DFT results

compound	symmetry	case	functional	average distance between the defect H atom and 2 neighboring Al atoms [Å]	net μ_spin [μ_B]
theta-Al2O3	C2/m	vacancy of O next to interstitial H, charge -1, at a 3-fold site of O, Cs symmetry	r²SCAN	1.593	0